{"formula": "monoclinic HfO₂", "sg": "P2₁/c, #14", "case": "In substituting for Hf paired with In substituting for Hf, charge -1, spin 1/2, about C1 symmetry, nucleus: In with 7 O at 2.11 to 2.31 Å, part of the defect, 2.19 Å from the atom with the most spin, mean of 2 alike", "xc": "r²SCAN on HSE06 geometries", "remark": "this charge is never the stable one; the isotropic part lacks core polarization", "isotropic ¹¹⁵In hyperfine coupling a [MHz]": -79.4, "axial ¹¹⁵In hyperfine coupling b (A∥ = a + 2b) [MHz]": -1.32}
{"formula": "α-cristobalite SiO₂(101) slab bearing 4.9 single silanols (≡Si-OH) per square nanometer of surface", "case": "band of the bend of OH bonded to Hf and Si (one mode per cell) at the reacting site before the step O-HfBr3* + NH3 → O-HfBr2(NH2)* + HBr (earlier: HfBr4 binds at O-H and loses Br as HBr), 1.6 nm² cell", "xc": "rev-vdW-DF2", "remark": "such values missed their lab check in r2SCAN+rVV10", "harmonic wavenumber [cm-1]": 1123}
{"formula": "Al₂O₃ (amorphous, bare surface)", "case": "B atom (bonded to 3 Cl, and to O of the surface) of intact adsorbed BCl3, coverage 0.90 per nm²", "xc": "r²SCAN ΔSCF on r²SCAN+rVV10 geometries", "remark": "not checked against measurements; one small patch, and a learned potential made the glass; at best metastable, as a reacted form is lower; a bond of the surface opens", "core-level B 1s binding-energy shift (relative to B bonded to 3 Cl in gaseous BCl3) [eV]": -0.80, "initial-state part of the B 1s shift (relative to B bonded to 3 Cl in gaseous BCl3) [eV]": 0.22, "final-state (screening) part of the B 1s shift (relative to B bonded to 3 Cl in gaseous BCl3) [eV]": -1.02}
{"formula": "Mo₃Si", "sg": "Pm3̄n, #223", "case": "Cr3Si-type structure, in tension along [100], other stresses relaxed", "xc": "DFT (r2SCAN)", "volume change (at 15% tensile strain) [%]": 8.7, "volume change (at 17.5% tensile strain) [%]": 10.0}
{"formula": "adsorbate-free Ru(0001)", "case": "band of the symmetric C-H stretch of CH3 bonded to three Ru (one mode per cell) at the reacting site after the step SiMe3* → SiMe2* + Me* (earlier: SiMe3(NMe2) dissociates at its bond to NMe2), 1.0 nm² cell", "xc": "DFT-PBEsol", "remark": "such values missed their lab check in r2SCAN+rVV10; the product may have lower forms", "harmonic wavenumber [cm-1]": 2642}
{"formula": "hydrogen-covered germanium (111) surface", "case": "reaction SnCl2(g) + H* → SnHCl2* (insertion in a surface bond) at a surface Ge atom, 1.25 nm² cell", "xc": "transition-state theory on r²SCAN+rVV10", "remark": "not checked against measurements", "log10 of the rate of crossing the barrier in s⁻¹ (from the gas at 1 Torr, per free site, 300 °C)": -5.8, "log10 of the rate of crossing the barrier in s⁻¹ (from the gas at 1 Torr, per free site, 400 °C)": -4.7, "log10 of the rate of crossing the barrier in s⁻¹ (from the gas at 1 Torr, per free site, 500 °C)": -3.9, "log10 of the rate constant of crossing the barrier in s⁻¹ (from the adsorbed state, 300 °C)": 1.1, "log10 of the rate constant of crossing the barrier in s⁻¹ (from the adsorbed state, 400 °C)": 2.8, "log10 of the rate constant of crossing the barrier in s⁻¹ (from the adsorbed state, 500 °C)": 4.0}
{"formula": "CNH* → NH* + C* on Al-terminated NiAl(100)", "xc": "harmonic transition-state theory on RPBE//rev-vdW-DF2", "log10 of the forward rate constant in s⁻¹ (200 °C)": 2.7, "log10 of the forward rate constant in s⁻¹ (300 °C)": 4.6, "log10 of the forward rate constant in s⁻¹ (400 °C)": 5.9, "log10 of the backward rate constant in s⁻¹ (300 °C, per site at unit coverages)": -3.1}
{"formula": "amorphous InGaZnO_x (In/Ga/Zn molar ratio 3/1/1)", "case": "In atom (with a share of the trapped electrons; neighbours O at 2.13, 2.19, 2.19 and 2.22 Å; nearest metal In at 3.01 Å; 1.68 Å from the defect) at an O vacancy (charge 0; the missing O was bonded to 3 In; nearest metals In at 1.7 Å, In at 1.9 Å, In at 2.0 Å, In at 3.6 Å and Zn at 3.7 Å)", "xc": "LAK ΔSCF on r²SCAN geometries", "remark": "not checked against measurements; a learned potential made the glass", "core-level In 3d binding-energy shift (relative to its element's mean in the defect-free film) [eV]": -0.09}
{"formula": "Zn-doped Ru(0001)/bilayer graphene coincidence interface", "case": "one solute atom per 0.82 nm², matched at 13:16 surface cells, rotated by 13.9°, graphene strained by -1% and -1%", "xc": "r²SCAN+rVV10", "remark": "the same calculation in r2SCAN missed its lab check; an idealized interface, with no sites tried inside the graphene", "Rice-Wang change in the work of separation per solute atom (negative if embrittling) (solute on the Ru fracture surface) [eV]": -0.18, "change in the work of separation per area (solute on the Ru fracture surface) [J/m²]": -0.04}
{"formula": "aqueous cleavage of the Si-O bond of SiF2-O in the ring SiF2O(SiH2O) (a cluster model of strained SiO2) by F⁻", "case": "3 further explicit waters, etchant at 1 mol/L, associative path", "xc": "LC-ωPBE-D3(BJ)/SMD//B3LYP-D4", "remark": "this method missed its lab check; rough, as its top isn't a saddle", "Gibbs energy barrier at 25 °C (largest rise from the reactants or any minimum reached first) [kJ/mol]": 36.5, "log10 of the Eyring rate per bond in s⁻¹ (25 °C, 1 mol/L of etchant)": 6.4}
{"formula": "oxygen vacancy in amorphous indium–silicon–zinc oxide (In:Si:Zn atomic ratio 3:1:2)", "case": "mean over sites", "xc": "hybrid DFT (HSE06)", "remark": "a learned potential made the glass; probably too shallow; leaves out levels buried in the valence band, so may be too shallow; some of its traps are shallow in r2SCAN, and may ionise in a larger cell", "filled Kohn-Sham defect level relative to the conduction band minimum (charge 0) [eV]": -1.24}
{"formula": "polar orthorhombic (Pca21) Hf0.5Zr0.5O2 with Na on 6.25% of the cation sites and compensating vacancies on 4.69% of the O sites", "case": "stress-free, one quasi-random Hf15Zr15Na2O61 cell", "xc": "hybrid DFT (HSE06)", "remark": "not checked against measurements", "lattice constant a [Å]": 5.233, "lattice constant b [Å]": 5.057, "lattice constant c [Å]": 5.109}
{"formula": "amorphous InGaZnO_x (In/Ga/Zn molar ratio 10/1/1)", "case": "H atom (neighbours In at 1.74 Å (which has 4 O), Zn at 2.19 Å (4 O); nearest O at 2.75 and 2.76 Å) at interstitial H (charge -1; as H on metal; nearest metals In at 1.7 Å, Zn at 2.2 Å, Ga at 3.0 Å, In at 3.1 Å and In at 3.5 Å)", "xc": "HSE06 on r²SCAN geometries", "remark": "such values missed their lab check, which had only other elements; a learned potential made the glass; usually not the lowest form at this charge; includes a lasting rearrangement of the glass", "quadrupole coupling C_Q of ²H [MHz]": 0.064, "field-gradient asymmetry η": 0.04}
{"formula": "single adatom of Co on Ta(110) with one quarter of its top-layer sites taken by W", "xc": "RPBE", "remark": "not checked against measurements; functionals disagree on its spin; the added element's arrangement is assumed", "hopping diffusion barrier in the easiest direction [eV]": 0.773}
{"formula": "the reaction Hf(NH)F3* → HfF3* + NH* on Hf/N-terminated HfN(100)", "xc": "harmonic transition-state theory on RPBE//rev-vdW-DF2", "log10 of the forward rate constant in s⁻¹ (200 °C)": -8.5, "log10 of the forward rate constant in s⁻¹ (300 °C)": -4.6, "log10 of the forward rate constant in s⁻¹ (400 °C)": -1.8, "log10 of the backward rate constant in s⁻¹ (300 °C, per site at unit coverages)": 6.9}
{"formula": "Si(001)-(2×1)-H surface with the in-plane lattice strained +1.5% from its unstrained value", "case": "reaction Si3H8(g) + H* → SiH3* + Si2H6(g) (exchange with a surface group; the molecule's Si atom gives one of its own H atoms to the leaving group, and takes the surface's) at a surface Si atom, 2.44 nm² cell", "xc": "transition-state theory on ωB97M-V//r²SCAN+rVV10", "remark": "not checked against measurements", "log10 of the rate constant of crossing the barrier in s⁻¹ (from the adsorbed state, 800 °C)": 3.7, "log10 of the rate constant of crossing the barrier in s⁻¹ (from the adsorbed state, 1000 °C)": 5.2}
{"formula": "AlN(10-10), with one OH on each top Al and one H on each top N", "case": "Zr atom (bonded to 4 Cl, and to 2 O of the surface) of intact adsorbed ZrCl4, coverage 1.08 per nm²", "xc": "r²SCAN on r²SCAN+rVV10 geometries", "remark": "the surface is metastable, as it has a lower form", "Bader charge of Zr (ground state) [e]": 2.49, "Bader charge of Zr (with the core hole, counting its charge) [e]": 2.44, "adsorbate's gain of Bader electrons with the core hole (which overstates the charge transfer)": 0.22}
{"formula": "beta-Si₃N₄", "case": "Bi substituting for Si, charge -2, spin 1/2, about Cs symmetry, nucleus: Si with 4 N at 1.71 to 1.74 Å, 5.66 Å from the atom with the most spin, mean of 2 alike", "xc": "hybrid DFT (HSE06)", "remark": "the isotropic part lacks core polarization", "isotropic ²⁹Si hyperfine coupling a [MHz]": -3.42, "axial ²⁹Si hyperfine coupling b (A∥ = a + 2b) [MHz]": -0.18}
{"formula": "MFM capacitor at 0 V (ferroelectric: Pca21 Hf₀.₅Zr₀.₅O₂ (111), both electrodes: Pt (111))", "case": "6 cation planes thick, ordered alloy, fcc Pt strained to fit the film, abrupt single-domain model, polarization counted from cubic fluorite, with 1/2 H added for each outermost cation at its top interface", "xc": "LDA on r²SCAN+rVV10 geometries", "remark": "not checked against measurements; an electrode reconstructed", "difference between the polarities in the two interfaces' mean electron barrier (polarized up minus down) [eV]": 0.07, "energy difference between the polarities (polarized up minus down) [J/m²]": 0.07}
{"formula": "amorphous InGaZnO_x (In/Ga/Zn molar ratio 1/2/1)", "case": "O atom (neighbours Ga at 1.82 Å (which has 4 O), Ga at 1.85 Å (4 O), Zn at 1.97 Å (4 O)), defect-free, quenched sample 5, 1 eV broadening, energy scale calibrated to ZnO's measured peak", "xc": "r²SCAN with a full core hole", "remark": "such values missed their lab check; a learned potential made the glass", "onset of the O K-edge absorption (where the cross-section reaches 0.25 Mb) [eV]": 532.39, "centroid of the O K-edge absorption (over 528 to 548 eV) [eV]": 539.09, "peak energy of the O K-edge absorption (1st of 2 peaks) [eV]": 535.0, "peak energy of the O K-edge absorption (2nd of 2 peaks) [eV]": 537.6}
{"formula": "amorphous In-Ga-Zn oxide (In:Ga:Zn = 1:3:6)", "case": "O atom (bonded to 1 In, 1 Ga and 2 Zn at 1.86 to 2.27 Å), defect-free, quenched sample 6", "xc": "DFT (r2SCAN)", "remark": "such values missed their lab check; a learned potential made the glass", "quadrupole coupling C_Q of ¹⁷O [MHz]": 1.66, "field-gradient asymmetry η": 0.54}
{"formula": "a bilayer of GaSe-type GaInSe2 (Se-In-Ga-Se from the bottom) on GaSe-type GaInSe2 (Se-Ga-In-Se from the bottom) in AbbA BccB stacking", "case": "sites lettered from the bottom, anions in capitals", "xc": "HSE06 on r²SCAN+rVV10 geometries", "remark": "not checked against measurements", "valence band maximum relative to the vacuum above (at 0.18 of the way from Γ to K) [eV]": -5.973, "share of the valence band maximum on layer 1 from the bottom [%]": 50, "share of the valence band maximum on layer 2 from the bottom [%]": 50, "conduction band minimum relative to the vacuum above (at Γ) [eV]": -4.043, "share of the conduction band minimum on layer 1 from the bottom [%]": 50, "share of the conduction band minimum on layer 2 from the bottom [%]": 50}
{"formula": "gaseous GeMe3(dmp)", "case": "name: (3-dimethylaminopropyl)trimethylgermane", "xc": "binary-encounter-Bethe (BEB) theory on Hartree-Fock orbitals with an ωB97M-V threshold", "remark": "not checked against measurements", "electron energy at the peak of the ionization cross section [eV]": 73}
{"formula": "SiH₃Cl* on NiSi₂(111) (Si-terminated) with 15.6 Ni per nm² pre-adsorbed", "case": "1.15 nm² cell", "xc": "rev-vdW-DF2", "remark": "this method missed its lab check on clean surfaces", "adsorption energy (negative if bound) [eV]": -1.80}
{"formula": "Si₃H₈ adsorbate on the NiSi(111) slab with mixed Ni–Si termination and a pre-existing Cl adlayer of 6.9 atoms/nm²", "case": "1.16 nm² cell", "xc": "rev-vdW-DF2", "remark": "this method missed its lab check on clean surfaces; an adsorbed state may be short-lived", "adsorption energy (negative if bound) [eV]": -0.56}
{"formula": "bare β-Ga2O3(010)", "case": "surface O atom (bonded to Ga, and to W of the adsorbate; 0.7 Å above the adsorbate-free surface's top heavy atom) beside reacted WF6 (split into F5W (on Ga and O) and F (on Ga)), coverage 0.73 per nm²", "xc": "PBEsol ΔSCF on r²SCAN+rVV10 geometries", "remark": "its lab check passed, but had no case like this; the surface is metastable, as it has a lower form; other products may be lower", "core-level O 1s binding energy (from the vacuum level of the adsorbate-free surface, calibrated to one measured line) [eV]": 537.42, "core-level O 1s binding-energy shift (relative to the substrate's own line) [eV]": 0.99}
{"formula": "shorted MIM capacitor with a wurtzite Al₀.₈₆B₀.₁₄N(0001) dielectric and Ta(111) electrodes", "case": "8 cation planes thick, ordered alloy with zigzag chains of the rarer cation, bcc Ta strained to fit the film, single domain, planes counted from the interface that the polarization points away from", "xc": "r²SCAN+rVV10", "remark": "not checked against measurements; an electrode reconstructed; an interface reacted", "density of states at the Fermi level in cation plane 7 [per eV per cation]": 0.0049, "density of states at the Fermi level in cation plane 8 [per eV per cation]": 0.029}
{"formula": "amorphous indium gallium oxide with an atomic In:Ga ratio of 1:1", "case": "O atom (bonded to 2 In and 1 Ga; 3.66 Å from the defect) at an O vacancy (charge +2; the missing O was bonded to 1 In and 3 Ga; nearest metals Ga at 2.2 Å, Ga at 2.3 Å, Ga at 2.3 Å, In at 2.7 Å and Ga at 3.0 Å)", "xc": "DFT (r2SCAN)", "remark": "such values missed their lab check; a learned potential made the glass", "quadrupole coupling C_Q of ¹⁷O [MHz]": 5.09, "field-gradient asymmetry η": 0.53}
{"formula": "amorphous InGaZnO_x (In/Ga/Zn molar ratio 2/1/3)", "case": "In atom (bonded to 6 O at 2.07 to 2.48 Å), defect-free, quenched sample 5", "xc": "HSE06 on r²SCAN geometries", "remark": "such values missed their lab check, which had only other elements; a learned potential made the glass", "quadrupole coupling C_Q of ¹¹⁵In [MHz]": 193}
{"formula": "bare Rh(111)", "case": "C atom (bonded to 2 C, and to 2 Rh of the surface) of intact adsorbed dicobalt hexacarbonyl tert-butylacetylene, coverage 1.01 per nm²", "xc": "RPBE ΔSCF on r²SCAN+rVV10 geometries", "remark": "not checked against measurements; partly dissociated, with a bond stretched by over 18%; at best metastable, as a reacted form is lower", "core-level C 1s binding-energy shift (relative to C bonded to 2 C and 2 Co in gaseous CCTBA, after adding the adsorbate-free surface's work function) [eV]": -1.57}
{"formula": "interstitial C atom close to the interface between SiO₂ and Si(001) (model no. 2)", "case": "1.3 Å into the Si from interface 1, bonded to 3 Si at charge +1, bonded to 3 Si at charge -2", "xc": "DFT (r2SCAN)", "remark": "one site in one model; one charge is only metastable; the same calculation in HSE06 missed its lab check", "transition level above valence band of Si (0/-1) [eV]": 1.06}
{"formula": "Si3N4 on the polar faces of GaN", "case": "Ga atom (bonded to 3 N at 1.97 to 2.07 Å and 1 Ga at 2.76 Å; 1.8 Å from the defect's centre; 4.1 Å into the GaN from the interface at the N face (000-1) of GaN) at an N vacancy (charge -1; 3.3 Å into the GaN from the interface at the N face (000-1) of GaN) in a stack", "xc": "hybrid DFT (HSE06)", "remark": "one small model of the interface", "intrinsic-atomic-orbital (IAO) charge of Ga (ground state) [e]": 0.55}